## AsTeCl in P3m1, at 300 K
r²SCAN+rVV10 results
lattice thermal conductivity: 2.7 W/(m K)
isotopically pure lattice thermal conductivity: 2.7 W/(m K)
lattice thermal conductivity in 100 nm grains: 2.1 W/(m K)
lattice thermal diffusivity: 1.8 mm²/s
isochoric heat capacity: 1.50 MJ/(m³ K)
heat capacity weighted anharmonic linewidth percent of frequency: 4.3